tetragonal Cs$_{2}$SnCl$_{3}$Br (I4mm, #107); HSE06 hybrid DFT; a-axis length: 5.586 Å; c: 17.91 Å; density: 3.392 g cm⁻³; mean nearest-neighbour (NN) spacing: 3.032 Å; shortest interatomic distance: 2.743 Å
orthorhombic Ir$_{2}$Ni (Pnma, #62); r2SCAN meta-GGA; a-axis length: 5.293 Å; unit cell dimension b: 3.756 Å; c: 7.902 Å; density: 18.73 g cm⁻³; mean nearest-neighbour (NN) spacing: 2.603 Å; shortest interatomic distance: 2.603 Å
orthorhombic copper zinc silicon selenide (Cu$_{2}$ZnSiSe$_{4}$) (Pmn2$_{1}$, #31), Ge substitutional on Se (site 3 of 3), 1 in 16; r2SCAN meta-GGA; a-axis length: 7.824 Å; unit cell dimension b: 6.734 Å; c: 6.445 Å; ⟨d$_{NN}$⟩ (dopant site, 4-fold coordination): 2.395 Å; atomic volume change ΔΩ/Ω$_{0}$: 0.392 %
cubic SiN$_{2}$ (Pa-3, #205), Ru substitutional on Si, 1 in 16; r2SCAN meta-GGA; a-axis length: 4.470 Å; ⟨d$_{NN}$⟩ (dopant site, 6-fold coordination): 2.005 Å; atomic volume change ΔΩ/Ω$_{0}$: 2.064 %